Calculations on monoclinic CsI4 [P21/c] with r²SCAN+rVV10 yield a bulk/shear modulus ratio of 2.13, a vl of 2.00 km s⁻¹, a sound velocity vT (shear mode) of 1.08 km s⁻¹, a mean acoustic wave velocity of 1.20 km s⁻¹, a Debye temperature (ΘD) of 100 K and a minimum lattice thermal conductivity of 0.18 W/m-K.

With DFT (r2SCAN), we obtain for cubic Rh2ScSn [Fm-3m] an average volume per atom of 16 Å^3/atom.

With r²SCAN+rVV10, we obtain for rhombohedral GeSeSnTe [R3m] a bulk/shear modulus ratio of 2.00, a vl of 2.66 km s⁻¹, a sound velocity vT (shear mode) of 1.46 km s⁻¹, a mean acoustic wave velocity of 1.62 km s⁻¹, a Debye temperature (ΘD) of 155 K and a minimum lattice thermal conductivity of 0.32 W/m-K.

Calculations on triclinic MnO4Ta [P-1] with r²SCAN+U yield a second-order elastic constant C44 of 86.2 GPa, a second-order elastic constant C55 of 85.4 GPa, a second-order elastic constant C66 of 104 GPa, a second-order elastic constant C14 of -7.1 GPa, a second-order elastic constant C15 of -37.0 GPa and a second-order elastic constant C16 of -32.1 GPa.

Calculations on rhombohedral CrF6In [R-3] with r²SCAN+U yield a second-order elastic constant C11 of 61.1 GPa, a second-order elastic constant C12 of -10.1 GPa, a second-order elastic constant C13 of 30.0 GPa, a second-order elastic constant C33 of 95.6 GPa, a second-order elastic constant C44 of 54.2 GPa and a second-order elastic constant C14 of -25.3 GPa.

Calculations on CuNi2S3 [Fdd2] with DFT (r2SCAN) yield a Cu 3d partial density of states at the Fermi level per eV per Cu atom of 0.33, a Ni 3d partial density of states at the Fermi level per eV per Ni atom of 0.90 and a S 3p partial density of states at the Fermi level per eV per S atom of 0.49.

With r²SCAN+rVV10, we obtain for Ag4SBr2 [P21/m] a CB effective mass mn* within the layers of 0.37 m_0, an electron DOS effective mass of 0.43 m_0, a CB effective density of states at 300 K of 7.1e+18 cm⁻³, an energy difference between the first and second conduction bands of 0.69 eV, an effective mass (holes) of 1.6 m_0 and an intralayer hole effective mass of 1.1 m_0.

With DFT (r2SCAN), we obtain for monoclinic C3Co3Sc2V4 [C2/c] an avg. Bader vol. (Sc) of 10.1 Å^3, an avg. Bader vol. (V) of 9.4 Å^3, an avg. Bader vol. (Co) of 16.8 Å^3 and an avg. Bader vol. (C) of 11.6 Å^3.